Calculated properties

MACE-MPA-0 (machine-learned potential) predicts that Cs3RbK2BiAs (P3m1) has an enthalpy of formation of -0.31 eV per atom.

AM05 gives CaSiN2 (P4/nmm) (remark: doubtful: it includes the strain energy of another functional's geometry) an enthalpy of formation of -1.23 eV per atom.